{"formula": "BiCs3F6", "sg": "Fm-3m", "xc": "DFT (r2SCAN)", "remark": "without LO-TO splitting", "top optical phonon [cm⁻¹]": 468}
{"formula": "potassium hexafluoronickelate(IV)", "sg": "Fm-3m", "xc": "r2SCAN+rVV10", "remark": "without LO-TO splitting", "top optical phonon [cm⁻¹]": 659, "expt.": "highest zone-centre phonon 658 cm⁻¹ (nu3 Ni-F stretch)"}